## Sc<sub>5</sub>Ag<sub>4</sub>Ga (P4/mmm, no. 123)
r2SCAN results
plasma frequency: 4.13 eV
rms Fermi velocity: 4.35 ×10⁵ m/s
resistivity times mean free path: 13.3 ×10⁻¹⁶ Ω m²
lowest plasma frequency: 3.15 eV
highest plasma frequency: 4.54 eV
resistivity times mean free path along best axis: 11.5 ×10⁻¹⁶ Ω m²

## NbMnAs (Pnma, no. 62)
r2SCAN results
mean Bader charge (Nb): 0.98 e
mean Bader charge (Mn): 0.36 e
mean Bader charge (As): -1.35 e